First-principles data

[r²SCAN] Ta at the Ir Σ3 (111)[1-10] symmetric tilt GB (fcc), Γ = 1/0.77 atoms/nm² (remark: only its sign was checked against measurements): Rice-Wang change in work of separation per solute atom, solute at its most stable site on either fracture surface (negative if embrittling) = -0.33 eV, Δ(2γ_int), solute at its most stable site on either fracture surface = -0.07 J m⁻²
[RPBE] Mo at the coincidence interface of Rh(111) with TiN(001), one solute atom per 1.00 nm², matched at 16:11 surface cells, rotated by 4.3°, TiN strained by 2.4% and -0.8% (remark: the same calculation in r2SCAN missed its lab check; an idealized interface, with no sites tried inside the TiN): solute-induced change in the work of separation per solute atom in the Rice-Wang model, solute on the TiN side after fracture (negative = embrittling) = 5.12 eV
[RPBE] substitutional Ti on Mo sites at the (114)[1-10] symmetric tilt grain boundary of C11b-MoSi2, Γ = 1/0.81 atoms/nm² (remark: not checked against measurements; the fracture surfaces are metastable): Rice-Wang change in work of separation per solute atom, solute at its most stable site on either fracture surface (negative if embrittling) = -0.35 eV
[PBEsol] Ta substituting for Co at the coincidence interface of Si-terminated CoSi2(111) with Ta-terminated WC-type TaN(0001), one solute per 0.86 nm² of interface, lattice-matched at 7:12 surface cells with a 10.9° twist, mismatch strain of -2.2% and -2.2% taken up by TaN (remark: the same calculation in r2SCAN missed its lab check; an idealized interface, with no sites tried inside the TaN; the conductor would break within itself first): solute-induced change in the work of separation per solute atom in the Rice-Wang model, solute on the CoSi2 side after fracture (negative = embrittling) = 0.85 eV
[PBEsol] Zn at the Σ13 (431)[-111] symmetric tilt grain boundary in fcc Cu, Γ = 1/0.98 atoms/nm² (remark: only its sign in r2SCAN was checked against measurements): Rice-Wang change in work of separation per solute atom, solute at its most stable site on either fracture surface (negative if embrittling) = -0.19 eV
[PBEsol] V segregant at the N-terminated Cu(111)/TiN(111) coincidence interface, one solute per 0.66 nm² of interface, lattice-matched at 4:3 surface cells with a 30° twist, mismatch strain of -2.4% and -2.4% taken up by TiN (remark: the same calculation in r2SCAN missed its lab check; an idealized interface, with no sites tried inside the TiN; the two sides sheared, so it depends on the coverage): solute-induced change in the work of separation per solute atom in the Rice-Wang model, solute on the TiN side after fracture (negative = embrittling) = -1.56 eV
[PBEsol] Hf at the Mo/β-Si3N4 coincidence phase boundary, (110) plane of Mo against (0001) plane of β-Si3N4, one solute per 1.05 nm² of interface, lattice-matched at 15:2 surface cells with a 19.5° twist, mismatch strain of 3.6% and 1.5% taken up by Si3N4 (remark: the same calculation in r2SCAN missed its lab check; an idealized interface, with no sites tried inside the Si3N4; the fracture surfaces are metastable): Rice-Wang change in work of separation per solute atom, solute on the Mo fracture surface (negative if embrittling) = 0.37 eV
[RPBE+D4] Hf at the coincidence interface of Cu(111) with two sheets of graphene, one solute atom per 0.66 nm², matched at 12:13 surface cells, rotated by 16.1°, graphene strained by -1.5% and -1.5% (remark: the same calculation in r2SCAN missed its lab check; an idealized interface, with no sites tried inside the graphene): Rice-Wang change in work of separation per solute atom, solute on the Cu fracture surface (negative if embrittling) = 0.10 eV